Computed values

## trigonal NiPtS2Br2 in P-3m1
r2SCAN+rVV10 results
shear modulus: 23 GPa
Young's modulus of elasticity: 57 GPa

## Li3MgHf8Zr4N16 in Fmm2
r2SCAN results
shear modulus: 162 GPa
Young's modulus of elasticity: 392 GPa

## hexagonal TbAu3In2 in P6_3/mmc
PBEsol results
shear modulus: 32 GPa
Young's modulus of elasticity: 86 GPa

## monoclinic SrIn2AsP in P2_1/m
r2SCAN+rVV10 results
shear modulus: 29 GPa
Young's modulus of elasticity: 73 GPa

## cubic ZrSe2 in Fd-3m
r2SCAN+rVV10 results
shear modulus: 26 GPa
Young's modulus of elasticity: 66 GPa

## La9Ce3N13 in R3
r2SCAN results
shear modulus: 26 GPa
Young's modulus of elasticity: 73 GPa

## tetragonal Ga2Ge2Se in I4_1/amd
r2SCAN results
shear modulus: 38 GPa
Young's modulus of elasticity: 94 GPa

## β-Ge3N4 in P6_3/m
r2SCAN results
shear modulus: 88 GPa
Young's modulus of elasticity: 230 GPa
measured: Ge3N4 (γ, spinel, Fd-3m): shear modulus = 141 GPa (nanoindentation)

## cubic Mg2Zr6CN7 in Fm-3m
r2SCAN results
shear modulus: 178 GPa
Young's modulus of elasticity: 428 GPa

## trigonal Rb6Ba2Pd in P-3m1
r2SCAN+rVV10 results
shear modulus: 2 GPa
Young's modulus of elasticity: 5 GPa

## tetragonal Pr8YGa in P4/mmm
PBEsol results
shear modulus: 19 GPa
Young's modulus of elasticity: 50 GPa

## KInS2 in R-3m
r2SCAN+rVV10 results
shear modulus: 28 GPa
Young's modulus of elasticity: 72 GPa

## trigonal LiMnSe2 in P-3m1
r2SCAN results
shear modulus: 12 GPa
Young's modulus of elasticity: 34 GPa

## rhombohedral Hf2WB6 in R-3m
r2SCAN results
shear modulus: 208 GPa
Young's modulus of elasticity: 501 GPa

## tetragonal NaN3 in I4/mcm
r2SCAN results
shear modulus: 19 GPa
Young's modulus of elasticity: 49 GPa

## Y3Ge5 in Fdd2
r2SCAN results
shear modulus: 46 GPa
Young's modulus of elasticity: 116 GPa

## gamma'-MoC in P63/mmc
r2SCAN results
shear modulus: 140 GPa
Young's modulus of elasticity: 371 GPa

## tetragonal BaEuF4 in I4_1/amd
r2SCAN results
shear modulus: 29 GPa
Young's modulus of elasticity: 75 GPa

## rhombohedral MgAl3(NO2)F12 in R-3m
r2SCAN+rVV10 results
shear modulus: 47 GPa
Young's modulus of elasticity: 115 GPa

## orthorhombic Ca3Al6N8 in Pbam
r2SCAN results
shear modulus: 95 GPa
Young's modulus of elasticity: 233 GPa

## hexagonal NaMoO2 in P6_3mc
r2SCAN+U results
shear modulus: 45 GPa
Young's modulus of elasticity: 117 GPa

## monoclinic LaTaO4 in C2/c
r2SCAN results
shear modulus: 60 GPa
Young's modulus of elasticity: 157 GPa

## tetragonal LaScPd2BiSb in P-4m2
r2SCAN results
shear modulus: 40 GPa
Young's modulus of elasticity: 104 GPa

## rhombohedral Zr4Ti4Re in R3
r2SCAN results
shear modulus: 42 GPa
Young's modulus of elasticity: 112 GPa

## CsRb4SnP3 in P21/c
r2SCAN+rVV10 results
shear modulus: 9.1 GPa
Young's modulus of elasticity: 23.6 GPa

## trigonal MgAgB in P-3m1
r2SCAN results
shear modulus: 56 GPa
Young's modulus of elasticity: 141 GPa

## rhombohedral MgSc(CN2)N in R3m
r2SCAN results
shear modulus: 39 GPa
Young's modulus of elasticity: 107 GPa

## hexagonal ScSe in P6_3/mmc
PBEsol results
shear modulus: 54 GPa
Young's modulus of elasticity: 134 GPa

## orthorhombic Mg2HgAs2 in Ibca
r2SCAN+rVV10 results
shear modulus: 24 GPa
Young's modulus of elasticity: 63 GPa

## orthorhombic Cr2SiB2 in Cmmm
r2SCAN results
shear modulus: 169 GPa
Young's modulus of elasticity: 424 GPa

## monoclinic Sn2SiS4 in P2_1/c
r2SCAN+rVV10 results
shear modulus: 11 GPa
Young's modulus of elasticity: 28 GPa

## hexagonal VC in P6_3/mmc
r2SCAN+rVV10 results
shear modulus: 236 GPa
Young's modulus of elasticity: 569 GPa
measured: VC (Fm-3m): shear modulus = 163 GPa (polycrystal, 298 K), Young's modulus = 420 GPa